Computed values

With r2SCAN meta-GGA, we obtain for Ti6GaSb [Amm2] a density of 5.81 g/cm³, an energy above competing phases of 13 meV/atom, a cohesive energy of 4.57 eV/atom and a states at Fermi level of 0.52 per eV per atom. With r2SCANh, we obtain for SrMg2N2 [P-3m1] a volume of 14 Å³/atom. Calculations on Ag2HgSiSe2S2 [C2] with r2SCAN+rVV10 yield a density of 5.85 g/cm³, an energy above competing phases of 41 meV/atom and a cohesive energy of 3.28 eV/atom. With Boltzmann equation in r2SCAN, we obtain for AgZnGaS3 [I-42d] (temperature: 300) a mean width of the phonons, as a share of their frequency, at 300 K by the Boltzmann equation in r2SCAN of 2.08 % and a share of the lattice thermal conductivity that is tunnelling between modes at 300 K by the Boltzmann equation in r2SCAN of 9.60 %.